First-principles data

At the DFT (PBEsol) level, orthorhombic YNiGa in Pnma (DFT-r2SCAN optimised structure, b_0 < a_0 < c_0) shows a product ρλ of resistivity and mean free path (constant mean free path, along a) of 14.7 ×10⁻¹⁶ Ω m², a product ρλ of resistivity and mean free path (constant mean free path, along b) of 12.7 ×10⁻¹⁶ Ω m², a product ρλ of resistivity and mean free path (constant mean free path, along c) of 22.8 ×10⁻¹⁶ Ω m² and a product ρλ of resistivity and mean free path (constant mean free path, from the conductivity's mean over directions) of 15.8 ×10⁻¹⁶ Ω m².
At the r2SCAN meta-GGA level, Ti on Mo's site at the coherent twin boundary on (112) in Mo in Im-3m shows a Bader charge of Ti (on the site nearest the fault plane) of 1.21 e, a distance from Ti to its nearest atom (on the site nearest the fault plane) of 2.747 Å, a Bader charge of Ti (far from the fault) of 1.21 e, a distance from Ti to its nearest atom (far from the fault) of 2.74 Å and a relaxation volume (far from the fault) of -0.2 Å³.